formula; space group; functional; remark; formation energy from the elements [eV per atom]
NbKF₆; Fm-3m; r2SCAN meta-GGA; -; -3.40
RhLa₂; R-3m; MS2; doubtful: it includes the strain energy of another functional's geometry; -0.46